{"formula": "InBNSb", "sg": "P3m1", "case": "+1.2% biaxial strain parallel to (0001)", "xc": "GGA-PBEsol", "lowest zone-centre optic mode frequency (negative when imaginary) [cm-1]": 61.23}
{"formula": "Pb2HfTiO6", "sg": "I4mm", "case": "under 5 GPa pressure", "xc": "GGA-PBEsol", "lowest zone-centre optic mode frequency (negative when imaginary) [cm-1]": -69.16, "direction-averaged optical dielectric constant": 7.027, "mean long-wavelength refractive index": 2.651, "birefringence Δn (ne − no)": -0.050}
{"formula": "Rb2MgZnF6", "sg": "P4/mmm", "xc": "PET-MAD-S 1.6+D3(BJ) (machine-learned potential)", "lowest zone-centre optic mode frequency (negative when imaginary) [cm-1]": 99.77}
{"formula": "alpha-gallium", "case": "-3.6% biaxial strain parallel to (001)", "xc": "GGA-PBEsol", "lowest zone-centre optic mode frequency (negative when imaginary) [cm-1]": 84.55}
{"formula": "SiGe", "sg": "Pmma", "case": "-1.6% uniaxial strain parallel to [001]", "xc": "GFN1-xTB (tight binding)", "lowest zone-centre optic mode frequency (negative when imaginary) [cm-1]": 82.00}
{"formula": "TiO2", "sg": "Fd-3m", "case": "+2.4% biaxial strain in the (001) plane", "xc": "GGA-PBEsol", "lowest zone-centre optic mode frequency (negative when imaginary) [cm-1]": 57.42, "direction-averaged optical dielectric constant": 3.245, "mean long-wavelength refractive index": 1.801, "birefringence Δn (ne − no)": -0.061, "lab value": "unstrained TiO2 (anatase, I41/amd): refractive index = 2.6 (at 589 nm, natural mineral); unstrained TiO2 (phase not stated): size of the birefringence = 0.287 (single crystal); unstrained TiO2 (rutile, P42/mnm): electronic permittivity = 7.3 (square of refractive index)"}
{"formula": "Ga2NP", "sg": "P3m1", "xc": "PET-OMat-S (machine-learned potential)", "lowest zone-centre optic mode frequency (negative when imaginary) [cm-1]": 90.87}
{"formula": "OsAl2", "sg": "I4/mmm", "case": "-0.8% biaxial strain parallel to (001)", "xc": "r2SCAN meta-GGA", "lowest zone-centre optic mode frequency (negative when imaginary) [cm-1]": 262.0}
{"formula": "hexagonal close-packed lead", "xc": "GGA-PBEsol", "lowest zone-centre optic mode frequency (negative when imaginary) [cm-1]": 26.90}
{"formula": "MgPbSSe", "sg": "R3m", "xc": "GGA-PBE", "lowest zone-centre optic mode frequency (negative when imaginary) [cm-1]": 67.03}
{"formula": "HfZr2MoO8", "sg": "Pmm2", "xc": "CHGNet 0.3.0 (machine-learned potential)", "lowest zone-centre optic mode frequency (negative when imaginary) [cm-1]": -76.51}
{"formula": "Mg6SeTe5", "sg": "Cm", "xc": "PET-MAD-S 1.6 (machine-learned potential)", "lowest zone-centre optic mode frequency (negative when imaginary) [cm-1]": 41.75}
{"formula": "aluminum arsenide (AlAs)", "case": "-4.5% biaxial strain parallel to (001)", "xc": "GGA-PBE", "lowest zone-centre optic mode frequency (negative when imaginary) [cm-1]": 359.7, "direction-averaged optical dielectric constant": 9.437, "mean long-wavelength refractive index": 3.072, "lab value": "unstrained AlAs (F-43m): electronic permittivity = 8.16 (300 K); unstrained AlAs (zincblende, F-43m): refractive index = 3.178 (300 K)"}
{"formula": "ScRe6Sn6", "sg": "P6/mmm", "xc": "SevenNet-0 (machine-learned potential)", "lowest zone-centre optic mode frequency (negative when imaginary) [cm-1]": -77.73}
{"formula": "Ga2AlAs3", "sg": "P3m1", "case": "+0.8% biaxial strain parallel to (0001)", "xc": "GFN1-xTB (tight binding)", "lowest zone-centre optic mode frequency (negative when imaginary) [cm-1]": 43.94}
{"formula": "ScAlN2", "sg": "R3m", "xc": "GGA-PBE", "lowest zone-centre optic mode frequency (negative when imaginary) [cm-1]": 165.3, "direction-averaged optical dielectric constant": 5.966, "mean long-wavelength refractive index": 2.442, "birefringence Δn (ne − no)": -0.062}
{"formula": "SnSi2Ge3", "sg": "Imm2", "xc": "optB88-vdW", "lowest zone-centre optic mode frequency (negative when imaginary) [cm-1]": 61.69}
{"formula": "MoReP2Cl2", "sg": "P-6m2", "xc": "PBE+D3(BJ)", "lowest zone-centre optic mode frequency (negative when imaginary) [cm-1]": -78.45}
{"formula": "In2PAs", "sg": "P-4m2", "xc": "GGA-PBE", "lowest zone-centre optic mode frequency (negative when imaginary) [cm-1]": 47.80}
{"formula": "Na2PtO2", "sg": "Immm", "case": "biaxially strained by +2.4% in the (001) plane, cell otherwise fixed", "xc": "PET-OMAD-S (machine-learned potential)", "lowest zone-centre optic mode frequency (negative when imaginary) [cm-1]": 106.5}
{"formula": "Cd3SeTe2", "sg": "P3m1", "xc": "vdW-DF2", "lowest zone-centre optic mode frequency (negative when imaginary) [cm-1]": 19.68}
{"formula": "Ta2Nb3C5", "sg": "Amm2", "xc": "PET-OMAD-S (machine-learned potential)", "lowest zone-centre optic mode frequency (negative when imaginary) [cm-1]": 83.65}
{"formula": "HgZn2S2Se", "sg": "P3m1", "xc": "GGA-PBEsol", "lowest zone-centre optic mode frequency (negative when imaginary) [cm-1]": 32.59}
{"formula": "GeSi3", "sg": "Pmn21", "case": "+3% biaxial strain in the (010) plane, other dimensions held", "xc": "SevenNet-l3i5 (machine-learned potential)", "lowest zone-centre optic mode frequency (negative when imaginary) [cm-1]": 110.7}